Computed values

| Crystal | Space group | System | Theory | Remark | Result |
|---|---|---|---|---|---|
| cubic Pt<sub>3</sub>Al | - | gallium atom occupying an aluminum lattice site, 1 out of 8 | r2SCAN meta-GGA | - | energy of substitution 1.02 eV |
| Nb<sub>3</sub>Co<sub>8</sub>Al | No. 47 | - | GGA-PBEsol | - | calculated band gap 0.00 eV |
| MnVSb<sub>2</sub>O<sub>8</sub> | No. 65 | - | r2SCAN meta-GGA | - | cell volume per atom 11.0 Å³ per atom |
| MgSc<sub>3</sub>Au<sub>2</sub> | No. 26 | lead atom occupying a magnesium lattice site, 1 out of 4 | DFT-LDA | doubtful: it includes the strain energy of another functional's geometry | energy of substitution 0.04 eV |